Task: estimate the r2SCAN+rVV10 result for the reaction N-H* + N-Ta(NMe2)4* → (N)2Ta(NMe2)3* + HNMe2 (later ligand exchange; following N-H* + Ta(NMe2)5 → N-Ta(NMe2)4* + HNMe2; the grafted Ta is bonded to one NH of the surface) on (0001)-oriented beta-Si3N4 with surface concentrations of 6.0 NH2/nm2 and 6.0 NH/nm2 (simulation cell of area 1.50 nm²).
Answer: energy of the slab's highest occupied state with respect to vacuum prior to reaction -4.37 eV, vacuum-referenced LUMO level of the slab prior to the reaction -0.96 eV and outward dipole moment of the cell at the transition state relative to the unreacted surface 0.08 e Å

Task: estimate the r2SCAN+rVV10 result for the reaction Si2H6(g) → SiH3* + SiH3* (dissociative adsorption) at the two atoms of one dimer (bare As and bare As) on clean c(4×4)β-reconstructed AlAs(001) surface (middle dimer of its block, 1.28 nm² cell) (remark: its k-points omit Γ, so the gap may be too wide).
Answer: energy of the slab's highest occupied state with respect to vacuum prior to reaction -5.33 eV and vacuum-referenced LUMO level of the slab prior to the reaction -4.15 eV